First-principles data

HSE06 hybrid DFT gives BiZrO₄ in P1̄ a theoretical band gap of 2.12 eV. G0W0 with spin-orbit coupling gives KSrVO4 in Pnma a theoretical band gap of 6.63 eV. r2SCAN+rVV10 predicts that CsCu₂Se₃ in Cmcm has a theoretical band gap of 0.00 eV. DD-r2SCANH with spin-orbit coupling predicts that In2Sn3S7 in P21/m has a theoretical band gap of 1.11 eV. an optimally tuned hybrid gives aluminum nitride a theoretical band gap of 6.51 eV. In experiments on it, the band gap is 6.2 eV (adamantine, 300 K). HSE06 hybrid DFT predicts that LiH₅C₃O₄ in P2₁/c has a theoretical band gap of 6.85 eV. rev-vdW-DF2 gives Nb2Se in P4/nmm a theoretical band gap of 0.00 eV. HSE06 hybrid DFT gives Ag₂InGaTe₂Se₂ in C2 a theoretical band gap of 1.15 eV. HSE06 hybrid DFT gives Bi₂Sn₃Te₆ in R3̄m a theoretical band gap of 0.64 eV. HSE06 hybrid DFT predicts that Th₂N₂Te in I4/mmm has a theoretical band gap of 2.34 eV. r2SCAN meta-GGA predicts that Ba₂MgN₂ in I4/mmm has a theoretical band gap of 0.13 eV. HSE06 hybrid DFT gives ScIn₃N₄ in Cm a theoretical band gap of 1.70 eV. HSE06 hybrid DFT gives Ba₂ZnV₂O₈ in P2₁/c a theoretical band gap of 5.15 eV. r2SCAN+rVV10 gives AgAlP₂S₆ in Fdd2 a theoretical band gap of 2.42 eV. HSE06 hybrid DFT gives scheelite-type lithium gadolinium molybdate in I4̄ a theoretical band gap of 4.66 eV. an optimally tuned hybrid with spin-orbit coupling gives rosiaite-type calcium metaantimonate a theoretical band gap of 5.98 eV. As measured, CaSb2O6 (P-31m) has a band gap of 3.6 eV (layered structure). HSE06 hybrid DFT gives LaPdBi₂ in P4/nmm a theoretical band gap of 0.00 eV. r2SCAN meta-GGA gives Al₈Si in I4/mmm a theoretical band gap of 0.00 eV. HSE06+D3 predicts that Cd₄Te₃Se in P4̄3m has a theoretical band gap of 1.53 eV. GW (G₀W₀@r2SCAN) predicts that Sc₁₂Al₁₁AsN₂₄ in Pm (start: r²SCAN) has a theoretical band gap of 2.95 eV. HSE06 hybrid DFT predicts that TlP5 in Pmc21 has a theoretical band gap of 1.74 eV. r2SCAN meta-GGA gives K₃BiO₄ in P2/c a theoretical band gap of 1.52 eV. G0W0 with spin-orbit coupling gives β-gallium(III) oxide in C2/m a theoretical band gap of 4.85 eV. Experiment gives it a band gap of 4.85 eV (300 K). HSE06 hybrid DFT predicts that Cu2CdSnTeS3 in Cm has a theoretical band gap of 0.84 eV. r2SCAN+rVV10 gives C₆N₄S₂Cl₂ in P2₁/c a theoretical band gap of 1.15 eV. HSE06 hybrid DFT predicts that Hg7Cd8TaTe8Se8 in P1 has a theoretical band gap of 0.00 eV. G0W0 with spin-orbit coupling predicts that potassium metaantimonate in Fd3̄m has a theoretical band gap of 4.02 eV. r2SCAN+rVV10 gives sodium hexafluoroarsenate in R3̄ a theoretical band gap of 6.65 eV. HSE06 hybrid DFT predicts that Ho6As5Br in C2/m (remark: 4f levels left out) has a theoretical band gap of 0.00 eV. an optimally tuned hybrid with spin-orbit coupling predicts that Ta₂P₄O₁₅ in P2₁ has a theoretical band gap of 7.35 eV. HSEsol gives Cs7RaHg4Ge4Te16 in F222 a theoretical band gap of 0.00 eV. GW (G₀W₀@r2SCAN) gives changchengite (BiIrS) (start: r²SCAN) a theoretical band gap of 1.28 eV.